Pr3WO6Cl3 [#176]; r²SCAN (remark: 4f levels left out); energy above hull 0.0 meV/atom; density 6.55 g/cm³; formation energy with spin-orbit coupling -3.104 eV/atom
Er3Ir3Ga8 [#71]; r²SCAN; resistivity at 300 K (a) 52 μΩ cm; resistivity at 300 K (b) 52 μΩ cm; resistivity at 300 K (c) 120 μΩ cm
W7MoSe16 [#187], mobile electrons; r2SCAN with spin–orbit coupling (remark: The undoped crystal's own electrons and holes change the coefficient by 10 μV/K or more up to 10¹⁸ per cm³ at 900 K, and the second set's often at heavier doping and lower temperature too. Those values hang on the gap, and on giving electrons and holes the same relaxation time. r2SCAN usually makes a gap too narrow. HSE06 gives these bands a gap of 1.40 eV); highest power factor over relaxation time (300 K) 16 ×10¹⁰ W/(m K² s); highest power factor over relaxation time (600 K) 46 ×10¹⁰ W/(m K² s); highest power factor over relaxation time (900 K) 73 ×10¹⁰ W/(m K² s)
Tl6HgBr8 [R-3]; r2SCAN+rVV10; energy above hull 42 meV/atom; cohesive energy 2.63 eV/atom; density 6.75 g/cm³; formation energy with spin-orbit coupling -0.776 eV/atom
γ2-Mn5Al8, temp. 600 K; r²SCAN (remark: metallic, and in good metals electrons carry most of the heat; the lattice part leaves out scattering by electrons, so may be too high); lattice thermal conductivity 1.5 W/(m K); isotopically pure lattice thermal conductivity 1.5 W/(m K); lattice thermal conductivity in 100 nm grains 1.4 W/(m K); lattice thermal diffusivity 0.55 mm²/s; isochoric heat capacity 2.78 MJ/(m³ K); heat capacity weighted anharmonic linewidth percent of frequency 4.2
chalcopyrite ZnGeAs2 [I-42d]; HSE06 with spin–orbit coupling; undoped Seebeck coefficient with scattering by density of states (600 K) -804 μV/K; undoped Seebeck coefficient with scattering by density of states (900 K) -535 μV/K
Rh2Al9 [#14]; r²SCAN; rms displacement along one axis at 0 K (Rh) 0.032 Å; rms displacement along one axis at 0 K (Al) 0.056 Å
SnTaV3O12 [#161]; r²SCAN; strongest infrared line 695 cm-1; strongest infrared line's intensity 6523 km/mol; total infrared intensity 28646 km/mol; highest polar longitudinal frequency 1054 cm-1